First-principles data

We ran binary-encounter-Bethe (BEB) theory on G0W0 levels//ωB97X-D3(BJ) on gaseous Si(nPr)(OMe)3 (name: trimethoxy(propyl)silane) (remark: this method missed its lab check) and found that its peak total electron-impact ionisation cross-section is 26.0 Å². We ran r2SCAN+rVV10 on the etch step *TaF3 + *F → TaF4(g) (the Ta is an adatom, and takes F from the terrace) on (110) surface of tantalum carrying 3.3 F per nm² on the terrace (1.23 nm² slab cell) (remark: the initial surface has a lower form; the open-shell product is less sure) and found that its zero-point correction to the reaction energy to the separated products is -0.02 eV. When a neutral Ga atom on In's site in clean InSb(110) (1.80 nm² cell) is calculated with RPBE//r2SCAN+rVV10 (remark: r2SCAN+rVV10 missed its lab check), the energy change on moving the atom from the sixth layer to the top layer is 0.07 eV, the ΔE$_{seg}$ from layer 6 to layer 2, negative when the atom prefers layer 2 is 0.03 eV, the 6th-to-3rd-layer segregation energy, negative when segregation is favoured is -0.02 eV and the E(layer 4) − E(layer 6) is 0.01 eV. When the aqueous cleavage of the Si-O bond of Si(OH)3-OSi(OH)2F (a cluster model of SiO2) by H3PO4 (3 further explicit waters, etchant at 1 mol/L, associative path) is calculated with PBE0-D3(BJ)/SMD//B3LYP-D4 (remark: this method missed its lab check), the Gibbs free energy barrier at 25 °C (largest rise from the reactants or any preceding minimum) is 70.0 kJ/mol and the log10 k (Eyring, per bond, k in s⁻¹, 25 °C, 1 M etchant) is 0.5. When Sb on the La site in hexagonal La$_{2}$O$_{3}$ (P$\bar{3}$m1) (total magnetic moment 0 μB for q = +2 and 1 μB for q = +1, metastable configuration at q = +1) is calculated with hybrid DFT (HSE06) (remark: one charge is never the lowest (negative U); one vibration describes it poorly; such barriers missed their lab check, and real ones can be far lower), the Marcus electron-capture barrier, q = +2 is 0.00 eV. When an O atom (neighbours In at 2.14 Å (which has 5 O), In at 2.15 Å (5 O), In at 2.26 Å (6 O), In at 2.40 Å (5 O); 2.37 Å from the defect) at an O vacancy (charge +2; the missing O was bonded to 4 In; nearest metals In at 2.1 Å, In at 2.2 Å, In at 2.5 Å, In at 2.6 Å and Zn at 3.4 Å) in amorphous In-Ga-Zn-O (In:Ga:Zn = 10:1:1) is calculated with r2SCAN ΔSCF (remark: not checked against measurements; a learned potential made the glass; without the cell's charged background, about 0.2 eV higher per unit of positive charge), the O 1s BE shift vs. mean O BE of the defect-free film is 0.19 eV. We ran HSE06 at r2SCAN's lattice on the vacancy-N pair (V$_{\mathrm{As}}$–N$_{\mathrm{As}}$) in cubic GaAs (charge +1, C1 symmetry, local vibrational mode: the 2nd highest of 3) (remark: the cell may be too small) and found that its ω$_{harm}$ (64-site cell, 1 k-point) is 445 cm^-1. When Sc(acac)3 adsorbed on Al/Sc-terminated Al3Sc(111) precovered with 10.3 Sc per nm² (2.03 nm² cell, acac: acetylacetonate) is calculated with rev-vdW-DF2 (remark: this method missed its lab check on clean surfaces; the surface itself rearranges; it may split as it lands), the chemisorption or physisorption energy (negative if bound) is -11.58 eV. We ran DD-PBE0 on HSE06 geometries on Ti on Ga's site in zinc-blende GaP (F-43m) (charge 0, spin 1/2, about D2 symmetry, nucleus: Ti with 4 P at 2.42 to 2.43 Å, part of the defect and with the most spin) (remark: not checked against measurements) and found that its C$_{Q}$(⁴⁷Ti) is 34.8 MHz. We ran PBEsol ΔSCF on HSE06 geometries on an O atom (bonded to 1 Hf at 2.01 Å and 2 Zr at 2.18 to 2.20 Å; 2.7 Å from the defect's centre; 1.9 Å into the amorphous Hf0.5Zr0.5O2 from the SiO2/Hf0.5Zr0.5O2 interface nearest the channel's lower face) at an O vacancy (charge 0; 2.8 Å into the amorphous Hf0.5Zr0.5O2 from the SiO2/Hf0.5Zr0.5O2 interface nearest the channel's lower face) in a stack of Hf$_{0.5}$Zr$_{0.5}$O$_{2}$/SiO$_{2}$ gate stack on Si(001) (remark: atoms' shifts narrowly missed their lab check; one small model of the interface; a final state kept from drawing electrons into an empty level; without the defect, a final state kept from drawing electrons into an empty level) and found that its E$_{B}$(O 1s, with defect) − E$_{B}$(O 1s, same atom without defect) is -0.02 eV, its ΔE$_{B}$^initial(O 1s) vs. the same atom without the defect is 0.09 eV and its final-state (screening) contribution to the O 1s binding energy shift relative to the same atom in the defect-free structure is -0.11 eV. When (111)-oriented polar orthorhombic HfO$_{2}$ (space group Pca2_1) between short-circuited (0001)-oriented ruthenium electrodes (6 cation planes thick, hcp Ru strained to fit the film, abrupt single-domain model, polarization counted from cubic fluorite, with 1/2 O removed and 1/2 N added for each outermost cation at its top interface, polarized toward the top interface, at the interface that the polarization points away from) is calculated with r2SCAN+rVV10 (remark: not checked against measurements), the distance between the film's outermost cation plane and the first electrode plane is 2.89 Å, the intralayer buckling of the electrode's 1st layer is 0.14 Å, the net Bader charge on the half of the electrode adjacent to the interface is 1.17 e/nm², the average Bader charge per O atom in the film's outermost O layer is -1.24 e and the Δz$_{max}$ of the film's O beyond its outermost cations is 0.97 Å. When the gas-phase oxidative addition Pt(CH2CHCH2)2 + CH3CH2I → Pt(CH2CHCH2)2(C2H5)I is calculated with transition-state theory with Eckart tunneling on PW6B95-D3(BJ)//ωB97X-D3(BJ) (remark: the same calculation in ωB97M-V missed its lab check on rates; may be far slower at low pressure; backside and radical paths weren't searched), the log10 k at 100 °C (high-pressure limit, k in cm³ molecule⁻¹ s⁻¹) is -32.2, the log10 k at 200 °C (high-pressure limit, k in cm³ molecule⁻¹ s⁻¹) is -28.5, the log10 k at 300 °C (high-pressure limit, k in cm³ molecule⁻¹ s⁻¹) is -26.0 and the log10 k at 400 °C (high-pressure limit, k in cm³ molecule⁻¹ s⁻¹) is -24.3. We ran DFT-PBEsol on perovskite BaTiO3 with 1 Nd for Ba and 1 Al for Ti in 8 formula units (one quasi-random cell, stress-free, space group R3m, pseudocubic axes a ≤ b ≤ c, single domain at 0 K and fixed strain) (remark: the same calculation in r2SCAN+rVV10 missed its lab check; seems to include a switch that may be irreversible; the cell is polar, so this may be a frozen ferroelectric's response) and found that its effective dielectric constant along the c axis over a ±1 MV/cm field range is 224, its field-induced polarization at 1 MV/cm along c (stiffer field polarity) is 6.65 μC cm⁻², its volumetric energy density stored at a c-axis bias of 1 MV/cm of the stiffer polarity is 3.06 J/cm³, its field-induced polarization at 1 MV/cm along c (softer field polarity) is 32.78 μC cm⁻² and its dielectric energy storage density at 1 MV/cm along the more polarizable of the +c and −c directions is 8.64 J/cm³. When the band of the bend of CH bonded to two C and Ir (mixed with the C-C stretch of CH2 bonded to two C; the 5th highest in wavenumber of 8 such; 2 modes per cell) at the reacting site after the step O-H* + Ir(EtCp)(cod) → O-Ir(cod)* + EtCpH (cod = 1,5-cyclooctadiene) on α-cristobalite SiO$_{2}$(101) surface with 4.9 single silanol groups per nm² (1.6 nm² per periodic cell) is calculated with DFT-PBEsol (remark: not checked against measurements; another conformer than in r2SCAN+rVV10; the product may have lower forms; rough, from few k-points), the absolute IR intensity A per cell (E ∥ surface, both directions summed) is 14 km/mol. When the etch step (*N)(*O)2Si(NH2) + HF(g) + NH3(g) → (*N)(*O)SiF(NH2) + *OH + NH3(g) (HF breaking the Si-O back bond, with NH3 as the proton's relay) on amorphous Si2N2O with 1.7 NH2, 3.4 OH and 3.4 NH per nm² (at the Si that starts bonded to O at 1.63, O at 1.64, N at 1.71 and N at 1.72 Å, whose 1.63 Å bond breaks, 1.18 nm² cell) is calculated with rev-vdW-DF2//r2SCAN+rVV10 (remark: r2SCAN+rVV10 missed its lab check on barriers; a higher saddle may lie on the way; its edge-sharing tetrahedra may be unusually reactive; one patch of a glass that a learned potential made; one site of one small amorphous model; the saddle covers only a later part of the step; the surface is metastable, as it has a lower form), the ΔE$_{TS}$ vs. isolated reactants is -0.50 eV. We ran DD-r2SCAN on B on Si's site next to Ti on Hf's site in HfSiO4 (I41/amd) (in its lowest form at each charge) (remark: the pair may not be bound; the supercell may bias an open shell's anisotropy; not checked against measurements) and found that its min eig(P$_{ij}$), elastic dipole tensor, q = -3, E$_{F}$ − E$_{VBM}$ = 0 (positive for expansion) is 0.7 eV, its intermediate principal double-force moment of the defect (elastic dipole, positive = expansive), charge -3, Fermi level at the top of the valence band is 1.6 eV and its maximum eigenvalue of the elastic dipole tensor P$_{ij}$ for q = -3 and E$_{F}$ = E$_{VBM}$ (positive = expansive) is 6.1 eV.